DFT results

We ran r2SCAN on HSE06 geometries on Ca on Al's site next to Li on Al's site in wurtzite AlN (P63mc) (charge -2, spin 1/2, about Cs symmetry, nucleus: Al with 4 N at 1.83 to 1.90 Å, 1.83 Å from the atom with the most spin, mean of 2 alike) (remark: the isotropic part lacks core polarization) and found that its ²⁷Al isotropic hyperfine coupling constant is -30.5 MHz and its b(²⁷Al) = (A_∥ − A_iso)/2 is 0.61 MHz.
When Hf on Al's site next to a vacancy of O in α-Al2O3 (R-3c) (charge -2, spin 1/2, about C1 symmetry, nucleus: Al with 3 O at 1.92 to 2.08 Å, 2.63 Å from the atom with the most spin) is calculated with DD-PBE0 on HSE06 geometries (remark: the isotropic part lacks core polarization), the ²⁷Al isotropic hyperfine coupling constant is 283 MHz and the b(²⁷Al) = (A_∥ − A_iso)/2 is 16.6 MHz.